Crystal  Space group  Functional  Result
CaZn2Al3  No. 191  r2SCAN  share of sunlight that a flat surface absorbs 28 %; plasmonic quality −ε1/ε2 at 300 nm 1.28; reflectance at 300 nm 70 %; transmittance of daylight through a film 10 nm thick 16 %; contrast of the reflectance between polarisations at 300 nm 6 points; ratio of the second-greatest to the greatest of the three principal plasma energies 0.99
Ti2Sn  P63/mmc  r²SCAN+rVV10  share of sunlight that a flat surface absorbs 45 %; plasmonic quality −ε1/ε2 at 633 nm 0.00; reflectance at 633 nm 51 %; transmittance of daylight through a film 10 nm thick 24 %; contrast of the reflectance between polarisations at 633 nm 1 points
NaGa4  No. 139  r2SCAN  share of sunlight that a flat surface absorbs 38 %; plasmonic quality −ε1/ε2 at 300 nm 0.94; reflectance at 300 nm 66 %; transmittance of daylight through a film 10 nm thick 19 %; contrast of the reflectance between polarisations at 300 nm 4 points; ratio of the second-greatest to the greatest of the three principal plasma energies 1
SrAu4Zn  No. 65  r²SCAN+rVV10  share of sunlight that a flat surface absorbs 25 %; plasmonic quality −ε1/ε2 at 633 nm 1.73; reflectance at 633 nm 78 %; transmittance of daylight through a film 10 nm thick 48 %; contrast of the reflectance between polarisations at 633 nm 22 points
SrCa3Pt  I4mm  r2SCAN  share of sunlight that a flat surface absorbs 34 %; plasmonic quality −ε1/ε2 at 633 nm 1.26; reflectance at 633 nm 68 %; transmittance of daylight through a film 10 nm thick 55 %; contrast of the reflectance between polarisations at 633 nm 5 points; ratio of the second-greatest to the greatest of the three principal plasma energies 0.91
Li11Cd7Sn2As8  No. 115  r²SCAN+rVV10  share of sunlight that a flat surface absorbs 65 %; plasmonic quality −ε1/ε2 at 1550 nm 0.00; reflectance at 1550 nm 48 %; transmittance of daylight through a film 10 nm thick 53 %; contrast of the reflectance between polarisations at 1550 nm 33 points; ratio of the second-greatest to the greatest of the three principal plasma energies 1
Li4PdPt  P6/mmm  r2SCAN  share of sunlight that a flat surface absorbs 40 %; plasmonic quality −ε1/ε2 at 633 nm 0.00; reflectance at 633 nm 56 %; transmittance of daylight through a film 10 nm thick 27 %
K2MoAs2  No. 148  r2SCAN  share of sunlight that a flat surface absorbs 67 %; transmittance of daylight through a film 200 nm thick 1 %; ratio of the second-greatest to the greatest of the three principal plasma energies 0.29; reflectance at 555 nm 32 %; plasmonic quality −ε1/ε2 at 555 nm 0.00; contrast of the reflectance between polarisations at 555 nm 10 points
FeCuAl3  No. 156  r2SCAN  share of sunlight that a flat surface absorbs 47 %; transmittance of daylight through a film 200 nm thick 0.0 %; reflectance at 633 nm 42 %; plasmonic quality −ε1/ε2 at 633 nm 0.00; contrast of the reflectance between polarisations at 633 nm 0 points
SbP  Fm-3m  r2SCAN  share of sunlight that a flat surface absorbs 13 %; plasmonic quality −ε1/ε2 at 633 nm 1.53; reflectance at 633 nm 86 %; transmittance of daylight through a film 10 nm thick 10 %; contrast of the reflectance between polarisations at 633 nm 0 points; mean ε2 of the transitions between bands from 800 to 2500 nm 168.6
Rh4GeP  No. 123  r2SCAN  share of sunlight that a flat surface absorbs 36 %; plasmonic quality −ε1/ε2 at 800 nm 1.02; reflectance at 800 nm 70 %; transmittance of daylight through a film 10 nm thick 30 %; contrast of the reflectance between polarisations at 800 nm 2 points
Th2CSb  No. 166  r2SCAN  share of sunlight that a flat surface absorbs 54 %; plasmonic quality −ε1/ε2 at 633 nm 0.06; reflectance at 633 nm 50 %; transmittance of daylight through a film 10 nm thick 42 %